Simulation summary

PBE0-D3(BJ) on r2SCAN+rVV10 geometries gives the reaction P=O + HF → P(F)-OH of one molecule with one P=O bond in BPSG (Si28B6P4O75 model, Si:B:P = 14:3:2) (lowest identified by screening such bonds) (remark: the same calculation in r2SCAN+rVV10 missed its lab check on reaction energies; the glass is a bond-switching model) an energy change on reaction, starting from the free gas and the gas-free glass (negative when favoured) of -0.46 eV.